First-principles data

With r²SCAN+SOC, we obtain for SnSi9 [Cm] a computed width of the largest electronic gap close to E_F of 0.388 eV and a computed occupied-unoccupied gap of 0.388 eV. Calculations on Mg2SeTe [I-42d] with SCAN0 yield a volume of 29 Å³/atom. Calculations on Mg2Zn4Se4TeS [Cm] with vdW-DF2 (remark: doubtful: it includes the strain energy of another functional's geometry) yield an energy relative to the composition-weighted average of MgZn2Se2Te and MgZn2Se2S in their Imm2 forms of 9.356 meV per atom. With r²SCAN+D3(BJ)-ATM, we obtain for the Bi_S defect (site 2 of 3) in La3CuGeS7 [P6_3] (1-in-14 replacement) a total spin magnetic moment of the cell of 1 Bohr magnetons and a largest atomic spin magnetic moment of 0.229 Bohr magnetons. With HSE06, we obtain for the (010) face of PdNiSn4 [P2_1/c] (t_film = 10.4 Å) (remark: doubtful: it includes the strain energy of another functional's geometry) a surface energy σ of 0.7 J m-2. With HISS, we obtain for the neutral Sn_Ge defect in Sr2SnGe2 [P4/mbm] (calculated in a cell of 30 atoms) an average DOS within approximately ±0.4 eV of the Fermi level of 0.343 states/eV per atom. With SevenNet-l3i5 (machine-learned potential), we obtain for ScSbO4 [P2_1/c] a polycrystalline shear modulus in the Voigt-Reuss-Hill approximation of 89.70 GPa, a Young's modulus (Voigt–Reuss–Hill average) of 229.0 GPa, a Voigt-Reuss-Hill Poisson ratio ν_VRH of 0.277, a longitudinal sound speed in the polycrystalline material of 7.456 km/s, a polycrystalline transverse sound velocity of 4.144 km/s and a Debye temperature Θ_D from the average sound velocity of 596.5 K. With HSE06, we obtain for the Te_S defect (site 1 of 3) in Zn2SSe [Cm] (1-in-9 replacement) (remark: doubtful: it includes the strain energy of another functional's geometry) a substitutional energy of 0.8 eV. Calculations on MgCuHfO4 [Imma] with HSE06 yield a magnetic moment per atom of 0.1 μB per atom. With PBEsol+D3, we obtain for the Br_Te defect in CuInSTe [Cc] (1-in-8 replacement) (remark: doubtful: it includes the strain energy of another functional's geometry) a substitutional energy of 0.1 eV. With PBEsol+D3(BJ), we obtain for the Br_O defect (site 1 of 6) in Bi2S3O12 [C2/c] (1-in-24 replacement) a total spin magnetic moment of the cell of 1 Bohr magnetons and a largest atomic spin magnetic moment of 0.311 Bohr magnetons. Calculations on SrY4Pt4 [C2/m] with PET-OMAD-S (machine-learned potential) yield a volume of 25 Å³/atom. With MACE-MPA-0 (machine-learned potential), we obtain for Ni2AuAg3Pd6In3 [Cm] a highest phonon frequency at q = 0 for the cell used in the calculation of 196.5 cm-1 and an energy relative to the composition-weighted average of AuAgPd2In and NiAgPd2In in their R3m forms of 8.192 meV per atom. Calculations on Sb substituting for As in TeAsI [C2/m] (1 in 12) with PBE0-1/3 yield a computed width of the largest electronic gap close to E_F of 2.208 eV and a computed occupied-unoccupied gap of 2.208 eV. With MS-PBEl, we obtain for the (101) face of NbPd2Al3 [P4/mmm] (t_film = 5.6 Å) a work function of 4.4 eV. With HSE06, we obtain for the neutral V_Al defect (site 1 of 2) in Al2TaNbO8 [Cm] (calculated in a cell of 36 atoms) a computed width of the largest electronic gap close to E_F of 2.808 eV, a computed occupied-unoccupied gap of 1.882 eV, a total spin magnetic moment of the cell of 3 Bohr magnetons and a largest atomic spin magnetic moment of 0.765 Bohr magnetons. With r2SCAN, we obtain for Sr substituting for Ca in Ca2LaAgF8 [I4/mmm] (1 in 4) a substitutional energy of 0.0 eV. Calculations on Ba2Zn [I4/mmm] with HSE06 yield a computed band gap of 0.0 eV. With LDA, we obtain for the neutral V_Cs defect in Cs2MgCrH6 [P-3m1] (calculated in a cell of 30 atoms) a total spin magnetic moment of the cell of 7 Bohr magnetons and a largest atomic spin magnetic moment of 2.080 Bohr magnetons. With PBEsol, we obtain for Zn substituting for Li (site 2 of 3) in Li7TaO6 [R3] (1 in 14) a total spin magnetic moment of the cell of 1 Bohr magnetons and a largest atomic spin magnetic moment of 0.099 Bohr magnetons. Calculations on the neutral V_S defect (site 2 of 5) in Hf4S5Se2Te [Cm] (supercell size: 24 atoms, reference: pure elements) with rVV10 yield a defect formation energy of 4.4 eV. Calculations on the (010) surface of Au3Sb2 [Ibam] (22.7 Å film) with LDA yield a work function of 4.8 eV. With PBEsol, we obtain for the neutral Co_V defect in VMnFeCo [F-43m] (calculated in a cell of 32 atoms) (remark: doubtful) an average DOS within approximately ±0.4 eV of the Fermi level of 0.725 states/eV per atom, a spin polarization near E_F of -15.51 %, a total spin magnetic moment of the cell of 42.31 Bohr magnetons and a largest atomic spin magnetic moment of 2.327 Bohr magnetons. Calculations on the (100) face of LiAgMoO4 [I-4] (t_film = 10.1 Å) with HSE06 yield a surface energy σ of 0.2 J m-2. Calculations on the Ta_Cu defect in La2Cu2O5 [Pbam] (1-in-8 replacement) with r²SCAN+SOC (remark: doubtful: the average over energy may be far from the value at the Fermi level itself, and can even change the other way) yield an average DOS within approximately ±0.4 eV of the Fermi level of 0.194 states/eV per atom. With HISS+SOC, we obtain for the (010) surface of YCuSTe [P21/c] (7.4 Å film) a computed band gap of 1.7 eV. Calculations on Y3Pd3Si2Ge [P-62m] with PBEsol yield a formation enthalpy of -1.0 eV per atom. With r2SCAN, we obtain for K2TlAgH4 [Imm2] a m_h* (harmonic average over directions) of 0.417 m_e and a median optical transition energy of 3.639 eV. With SCAN, we obtain for the neutral V_Ge defect (site 2 of 7) in Ge7Si3 [Cm] (silicon-rich, 30 atoms/cell) (remark: doubtful: it includes the strain energy of another functional's geometry) a defect formation energy of 3.3 eV. With HSE06, we obtain for the (10-10) face of Ca2Ag6Zn [P-3m1] (t_film = 10.1 Å) a computed band gap of 0.0 eV. Calculations on the neutral Ti_Sb defect in TiCu2Sb [P4/mmm] (supercell size: 32 atoms, reference: pure elements) with HSE06 (remark: doubtful: it includes the strain energy of another functional's geometry) yield a defect formation energy of 1.8 eV. With PBEsol, we obtain for the Ag_Mg defect in MgZrRh [P4/nmm] (1-in-18 replacement) a substitutional energy of 0.4 eV.